First-principles data

Ge4SeS3 (P-1), Sb on S's site, an ordered alloy, on the 2i site with 3 Ge neighbours at a mean 2.44 Å by HSE06 => shortest Sb–Ge separation, defect charge +1 2.69 Å, displacement of Sb from the lattice site in charge state +1 0.44 Å, shortest Sb–Ge separation, defect charge 0 2.69 Å, displacement of Sb from the lattice site in charge state 0 0.11 Å, shortest Sb–Ge separation, defect charge -1 2.68 Å, displacement of Sb from the lattice site in charge state -1 0.21 Å